Simulation summary

orthorhombic Hf3AlN(001)/monoclinic Ir4Si5(100) interface by r2SCAN+rVV10 => work of separation 3.49 J/m², shortest distance across 2.33 Å, contact potential -0.603 eV
hexagonal Zr(0001)/orthorhombic CrB4(101) interface by r2SCAN+rVV10 => work of separation 4.85 J/m², shortest distance across 2.39 Å, contact potential -0.935 eV
hexagonal VP(10-10)/tetragonal ZnSnSb2(100) interface by r2SCAN+rVV10 (remark: this method failed a lab check: work of separation) => work of separation 0.974 J/m²
Fm-3m CaTe(100) on Fm-3m SrO(100) by r2SCAN+rVV10 with HSE06 band edges => valence offset (film less substrate) 1.74 eV, conduction offset (film less substrate) -1.01 eV
hexagonal Zr(10-11)/cubic InAs(110) interface, fit 2 by r2SCAN+rVV10 => shortest distance across 2.61 Å, interface dipole -0.516 eV
rhombohedral CuRhO2(10-11)/monoclinic Ga2O3(100) interface, fit 2 by r2SCAN+rVV10 with HSE06 band edges => valence offset (film less substrate) 1.64 eV, conduction offset (film less substrate) -0.233 eV
In0.9375Ga0.0625As/In0.875Al0.125As0.375P0.25Sb0.375 on In0.9375Ga0.0625As(001) by HSE06 with spin–orbit coupling => electron barrier from the first layer into the second 0.428 eV, hole barrier from the first layer into the second -0.255 eV, calculated first layer's gap 0.317 eV, calculated second layer's gap 0.490 eV
Fm-3m Cs2GeF6(110) on P3121 Te(10-10) by r2SCAN+rVV10 with HSE06 band edges => valence offset (film less substrate) -5.54 eV, conduction offset (film less substrate) 2.84 eV
Pm-3m LaMg(100) on I4/mmm Sr3Ti2O7(001) by r2SCAN+rVV10 (remark: this method failed a lab check: work of separation) => work of separation 1.80 J/m²
cubic Ge(100)/hexagonal WSe2(0001) interface by r2SCAN+rVV10 => work of separation 0.394 J/m², shortest distance across 2.98 Å, interface dipole 0.116 eV
monoclinic Bi2In4S9(001)/tetragonal CuGaSe2(110) interface by r2SCAN+rVV10 => work of separation 0.759 J/m², shortest distance across 2.25 Å, interface dipole -0.312 eV
cubic GaN(100)/tetragonal AgLaOS(001) interface by r2SCAN+rVV10 with HSE06 band edges => valence offset (film less substrate) 0.273 eV, conduction offset (film less substrate) 0.883 eV
hexagonal Al5C3N(0001)/trigonal SrZn2As2(0001) interface by r2SCAN+rVV10 => work of separation 0.741 J/m², shortest distance across 2.35 Å, interface dipole -1.08 eV
TiNBr on In2Se3-tet by r2SCAN+rVV10 (remark: unreliable, as it has next to no gap) => binding energy 11.0 meV/Å², spacing 3.50 Å, interface dipole 0.280 eV
Ti(0001)/1L SnO junction by r2SCAN+rVV10 (remark: the sheet didn't stay whole) => unrelaxed work of separation 1.84 J/m², spacing 2.49 Å, work function of the contact 4.58 eV, change of vacuum level on adding the sheet -0.740 eV
monoclinic TaAs2(20-1)/trigonal Ta2C(0001) interface, fit 2 by r2SCAN+rVV10 => work of separation 4.22 J/m², shortest distance across 2.53 Å, contact potential 0.154 eV